First-principles data

We ran r²SCAN on ZnHfF6 [R-3] and found that its abs(CQ) for Hf is 108 MHz, its highest zero-field quadrupole resonance frequency of the Hf nuclei is 23.1 MHz, its electric field gradient (EFG) Vzz at fluorine nuclei is 7.45 ×10²¹ V/m² and its (Vxx − Vyy)/Vzz at the F site is 0.14.